Calculated properties

According to r2SCAN on r2SCAN+rVV10 geometries, a cubic-derived (Fm-3m) HfO2 (111) film with 5 layers of metal ions and vacuum on both sides (at +3% biaxial strain, bare, held to its symmetry) (remark: not checked against measurements) has an energy of the equally strained parent crystal relative to the unstrained bulk monoclinic (P21/c) phase of 282.8 meV per cation. At the PBEsol on r2SCAN+rVV10 geometries level, a freestanding Hf0.5Zr0.5O2 membrane with (100) faces and 6 cation layers, derived from the centrosymmetric Pbcn polymorph (-1.5% equibiaxial strain, adsorbate-free, plane-by-plane Hf/Zr alternation, hkl relative to a 4.9 × 5.7 × 5.2 Å cell) (remark: not checked against measurements) shows an energy of the equally strained parent crystal relative to the unstrained bulk monoclinic (P21/c) phase of 152.6 meV per cation. According to r2SCAN+rVV10, a (111) slab in vacuum with 5 cation layers cleaved from bulk cubic ZrO2 (space group P-43m) (at +1.5% biaxial strain, bare, held to its symmetry) (remark: not checked against measurements) has an energy of the equally strained parent crystal relative to the unstrained bulk monoclinic (P21/c) phase of 101.1 meV per cation.